Task: estimate the PBEsol result for the (010) surface of AlB3N3P [Cm] (4.2 Å film).
Answer: surface energy per unit area 1.39 J/m²